Calculations on SrSc2MgAu4 [R-3m] with r2SCAN meta-GGA yield an unscreened intraband plasma energy of 3.31 eV, a minimum unscreened plasma energy over polarizations of 3.23 eV, a lowest bulk plasmon energy of 11.48 eV, a plasmonic quality factor −ε_1/ε_2 at 633 nm of 0.86, a solar absorptance α_s (opaque) of 35 % and a VLT (10 nm film) of 41 %. With r2SCAN meta-GGA, we obtain for Al₂ZnAg₂ [C2/c, monoclinic] an unscreened intraband plasma energy of 6.86 eV, a minimum unscreened plasma energy over polarizations of 5.64 eV, a lowest bulk plasmon energy of 12.23 eV, a plasmonic quality factor −ε_1/ε_2 at 633 nm of 0.32, a solar absorptance α_s (opaque) of 27 % and a VLT (10 nm film) of 10 %. Calculations on Ta3B2P [P63/mmc] with r2SCAN meta-GGA yield an unscreened intraband plasma energy of 2.76 eV, a minimum unscreened plasma energy over polarizations of 2.29 eV, a lowest bulk plasmon energy of 22.75 eV, a solar absorptance α_s (opaque) of 47 %, a VLT (10 nm film) of 24 % and a spectral width of the hyperbolic regime of 0.00 eV. Calculations on GaInCuZr [Pmmm, orthorhombic] with r2SCAN meta-GGA yield an unscreened intraband plasma energy of 4.85 eV, a minimum unscreened plasma energy over polarizations of 4.05 eV, a lowest bulk plasmon energy of 14.19 eV, a solar absorptance α_s (opaque) of 46 %, a VLT (10 nm film) of 21 % and a spectral width of the hyperbolic regime of 0.00 eV. Calculations on Pt2Zn3Sn2 [P63/mmc] with r2SCAN meta-GGA yield an unscreened intraband plasma energy of 5.70 eV, a minimum unscreened plasma energy over polarizations of 4.45 eV, a lowest bulk plasmon energy of 14.37 eV, a plasmonic quality factor −ε_1/ε_2 at 633 nm of 0.20, a solar absorptance α_s (opaque) of 37 % and a VLT (10 nm film) of 26 %. Calculations on Rh₂CoScB [P4/mmm, tetragonal] with r2SCAN meta-GGA yield an unscreened intraband plasma energy of 2.66 eV, a minimum unscreened plasma energy over polarizations of 2.38 eV, a lowest bulk plasmon energy of 14.72 eV, a solar absorptance α_s (opaque) of 46 %, a VLT (10 nm film) of 14 % and a spectral width of the hyperbolic regime of 0.00 eV. Calculations on BiIn₈Ca₂ [P4/mmm, tetragonal] with r2SCAN meta-GGA yield an unscreened intraband plasma energy of 5.30 eV, a minimum unscreened plasma energy over polarizations of 5.15 eV, a lowest bulk plasmon energy of 11.40 eV, a plasmonic quality factor −ε_1/ε_2 at 633 nm of 1.1, a solar absorptance α_s (opaque) of 22 % and a VLT (10 nm film) of 20 %. With r2SCAN meta-GGA, we obtain for Al₁₆Rh₇Hf₆ [Fm-3m, cubic] an unscreened intraband plasma energy of 2.47 eV, a solar absorptance α_s (opaque) of 47 %, a VLT (10 nm film) of 23 % and an avg. Im ε_inter for λ from 800 to 2500 nm of 34. Calculations on Pt₅Sc [P-62m, hexagonal] with r2SCAN meta-GGA yield an unscreened intraband plasma energy of 4.78 eV, a minimum unscreened plasma energy over polarizations of 4.70 eV, a lowest bulk plasmon energy of 23.85 eV, a plasmonic quality factor −ε_1/ε_2 at 633 nm of 0.54, a solar absorptance α_s (opaque) of 35 % and a VLT (10 nm film) of 25 %. With r2SCAN meta-GGA, we obtain for RhZr₅Sb₃ [P6₃/mcm, hexagonal] an unscreened intraband plasma energy of 2.78 eV, a minimum unscreened plasma energy over polarizations of 2.25 eV, a lowest bulk plasmon energy of 16.70 eV, a solar absorptance α_s (opaque) of 45 %, a VLT (10 nm film) of 24 % and a spectral width of the hyperbolic regime of 0.00 eV. With r2SCAN meta-GGA, we obtain for Pd3Ag2Sn [Cmmm] an unscreened intraband plasma energy of 5.68 eV, a minimum unscreened plasma energy over polarizations of 4.53 eV, a plasmonic quality factor −ε_1/ε_2 at 633 nm of 0.41, a solar absorptance α_s (opaque) of 34 %, a VLT (10 nm film) of 29 % and a spectral width of the hyperbolic regime of 0.00 eV. With r2SCAN meta-GGA, we obtain for Ce₂PO₂ [P-3m1, trigonal] an unscreened intraband plasma energy of 0.52 eV, a minimum unscreened plasma energy over polarizations of 0.05 eV, a lowest bulk plasmon energy of 14.69 eV, a solar absorptance α_s (opaque) of 67 %, a VLT (10 nm film) of 39 % and a spectral width of the hyperbolic regime of 0.00 eV. Calculations on AlZrSc₂N [P4/mmm, tetragonal] with r2SCAN meta-GGA yield an unscreened intraband plasma energy of 3.76 eV, a minimum unscreened plasma energy over polarizations of 3.51 eV, a lowest bulk plasmon energy of 8.51 eV, a solar absorptance α_s (opaque) of 51 %, a VLT (10 nm film) of 16 % and a spectral width of the hyperbolic regime of 0.00 eV. With r2SCAN meta-GGA, we obtain for Zn₅PtIr [P4/mmm, tetragonal] an unscreened intraband plasma energy of 6.83 eV, a minimum unscreened plasma energy over polarizations of 5.91 eV, a lowest bulk plasmon energy of 13.93 eV, a plasmonic quality factor −ε_1/ε_2 at 633 nm of 0.46, a solar absorptance α_s (opaque) of 30 % and a VLT (10 nm film) of 27 %. Calculations on Al₃AgTa₂ [P6₃/mmc, hexagonal] with r2SCAN meta-GGA yield an unscreened intraband plasma energy of 2.58 eV, a minimum unscreened plasma energy over polarizations of 2.03 eV, a lowest bulk plasmon energy of 18.92 eV, a solar absorptance α_s (opaque) of 46 %, a VLT (10 nm film) of 19 % and a spectral width of the hyperbolic regime of 0.00 eV. Calculations on Nb4Ru5Ir4 [I4/m] with r2SCAN meta-GGA yield an unscreened intraband plasma energy of 3.38 eV, a minimum unscreened plasma energy over polarizations of 2.96 eV, a plasmonic quality factor −ε_1/ε_2 at 633 nm of 0.00, a solar absorptance α_s (opaque) of 34 %, a VLT (10 nm film) of 11 % and a spectral width of the hyperbolic regime of 0.00 eV. With r2SCAN meta-GGA, we obtain for TiTa6W2 [C2/m] an unscreened intraband plasma energy of 5.52 eV, a minimum unscreened plasma energy over polarizations of 4.22 eV, a lowest bulk plasmon energy of 21.99 eV, a plasmonic quality factor −ε_1/ε_2 at 633 nm of 0.15, a solar absorptance α_s (opaque) of 36 % and a VLT (10 nm film) of 29 %. Calculations on Rh₂RuNi₂ [P-3m1, trigonal] with r2SCAN meta-GGA yield an unscreened intraband plasma energy of 6.01 eV, a minimum unscreened plasma energy over polarizations of 4.12 eV, a lowest bulk plasmon energy of 9.64 eV, a plasmonic quality factor −ε_1/ε_2 at 633 nm of 0.97, a solar absorptance α_s (opaque) of 20 % and a VLT (10 nm film) of 11 %. Calculations on GaIrCaBa [R3m, rhombohedral] with r2SCAN+rVV10 yield an unscreened intraband plasma energy of 2.27 eV, a minimum unscreened plasma energy over polarizations of 2.21 eV, a lowest bulk plasmon energy of 9.54 eV, a plasmonic quality factor −ε_1/ε_2 at 633 nm of 0.29, a solar absorptance α_s (opaque) of 44 % and a VLT (10 nm film) of 36 %. Calculations on InAuPtMg [P4mm, tetragonal] with r2SCAN meta-GGA yield an unscreened intraband plasma energy of 7.51 eV, a minimum unscreened plasma energy over polarizations of 7.37 eV, a plasmonic quality factor −ε_1/ε_2 at 633 nm of 0.75, a solar absorptance α_s (opaque) of 24 %, a VLT (10 nm film) of 27 % and a spectral width of the hyperbolic regime of 0.00 eV. With r2SCAN meta-GGA, we obtain for MnSc₂GeC [P4/mmm, tetragonal] an unscreened intraband plasma energy of 1.75 eV, a lowest bulk plasmon energy of 15.18 eV, a solar absorptance α_s (opaque) of 50 %, a VLT (10 nm film) of 30 % and an avg. Im ε_inter for λ from 800 to 2500 nm of 31. Calculations on Ta₃MnMg₄N₈ [R-3m, rhombohedral] with r2SCAN meta-GGA yield an unscreened intraband plasma energy of 3.54 eV, a minimum unscreened plasma energy over polarizations of 2.64 eV, a lowest bulk plasmon energy of 21.70 eV, a solar absorptance α_s (opaque) of 66 %, a VLT (10 nm film) of 69 % and a spectral width of the hyperbolic regime of 0.17 eV. With r2SCAN meta-GGA, we obtain for Pd₄Sr₃Si₂ [C2/m, monoclinic] an unscreened intraband plasma energy of 3.20 eV, a minimum unscreened plasma energy over polarizations of 1.68 eV, a lowest bulk plasmon energy of 11.03 eV, a plasmonic quality factor −ε_1/ε_2 at 633 nm of 0.17, a solar absorptance α_s (opaque) of 46 % and a VLT (10 nm film) of 41 %. Calculations on ZnPt₂Zr [Pmmn, orthorhombic] with r2SCAN meta-GGA yield an unscreened intraband plasma energy of 4.57 eV, a minimum unscreened plasma energy over polarizations of 3.88 eV, a lowest bulk plasmon energy of 13.56 eV, a solar absorptance α_s (opaque) of 44 %, a VLT (10 nm film) of 21 % and a spectral width of the hyperbolic regime of 0.00 eV.